DFT results

bare RuAl(110), surface Ru atom (bonded to 6 Al and 4 Ru, and to C of the adsorbate; 0.2 Å above the adsorbate-free surface's top heavy atom) beside reacted CF3 (split into CF (on Ru) and 2 × F (on Al and Ru)), coverage 1.00 per nm²
functional: r2SCAN+rVV10
remark: other products may be lower
smallest bonded Ru–Al distance: 2.54 angstrom
d_max(Ru–Al): 2.77 angstrom
smallest bonded Ru–Ru distance: 3.03 angstrom
maximum Ru–Ru bond length: 3.15 angstrom
bond length between surface Ru and adsorbate C: 1.73 angstrom